- bare monoclinic HfO2(-111), surface Hf atom (bonded to 6 O, and to F of the adsorbate; 1.0 Å below the adsorbate-free surface's top heavy atom; one of 3 alike) beside reacted NF3 (split into NO (with O from the slab, with no bond to the surface) and 3 × F (on Hf)), coverage 0.76 per nm²: PBEsol ΔSCF on r2SCAN+rVV10 geometries (remark: its lab check passed, but had no case like this; its calibration, in a metal, may not carry over; other products may be lower; less sure for a transition metal in a compound) Hf 4f7/2 core-level binding energy (CLBE, from the surface's pre-adsorption vacuum level, aligned to one measured peak) 21.40 eV